First-principles data

| Formula | Theory | Remark | Result |
|---|---|---|---|
| gas-phase dissociation HfCp2Br2⁺ → HfCpBr2 + Cp⁺ | ωB97M-V//ωB97X-D3(BJ) | not checked against measurements | fragmentation energy at 0 K 3.95 eV |
| Si adatom on Al/Sc-terminated Al3Sc(111) | rev-vdW-DF2 | this method missed its lab check | energy of formation from SiH4(g) and H2(g) -0.38 eV |